When a neutral Zn vacancy defect in CaLa₂Zn intermetallic (space group P4/mmm, No. 123) (32-atom supercell) is calculated with DFT (r2SCAN), the mean outward shift of the defect site's first shell of neighbours is -0.065 Å and the largest shift of a host atom is 0.070 Å.